First-principles data

DFT-LDA run on trigonal SnTiTe₄ [P3m1], -0.75% (0001) biaxial strain finished: density of electronic states g(E) within roughly 0.2 eV on either side of the Fermi level = 0.621 states/eV per atom, strain energy E_s = 0.934 meV/atom, average in-plane stress (tensile positive) = -0.554 GPa
GGA-PBEsol run on BaGaAlTe4 [P4/nbm] (remark: doubtful) finished: ε(0) = 12
r²SCAN run on two-layer pseudowollastonite (CaSiO3) [C2/c], +2.4% uniaxial strain along [001] finished: lowest Γ-point phonon frequency excluding acoustic modes (imaginary reported as negative) = 80.14 1/cm, direction-averaged optical dielectric constant = 2.718, directionally averaged long-wavelength refractive index = 1.649 [observed: unstrained CaSiO3 (pseudowollastonite, C2/c): refractive index 1.611 (at 589 nm)]
MACE-MPA-0 (machine-learned potential) run on rhombohedral YCd₂AsO₆ [R3] finished: G_H = 68.34 GPa, modulus of elasticity (Hill average) = 177.0 GPa, stiffness matrix element C11 = 268.8 GPa, stiffness matrix element C12 = 119.0 GPa, stiffness matrix element C13 = 91.91 GPa, stiffness matrix element C33 = 184.5 GPa
MACE-MPA-0 (machine-learned potential) run on tetragonal PdGe (palladium monogermanide) [P4/nmm] finished: ΔH_f = -0.4 eV/atom
r²SCAN+D3(BJ) run on tetragonal AuLa₂LiO₂Te₂ [P4̄m2], -0.75% (001) biaxial strain finished: strain energy E_s = 0.952 meV/atom, average in-plane stress (tensile positive) = -0.962 GPa
r²SCANh run on monoclinic TiZrO₄Br₄ [C2] finished: computed energy band gap = 3.1 eV
BEEF-vdW run on rhombohedral diarsenic tritelluride, (0001) plane strained biaxially by +1.6%, remaining dimensions unchanged finished: strain energy E_s = 4.318 meV/atom, average in-plane stress (tensile positive) = 1.415 GPa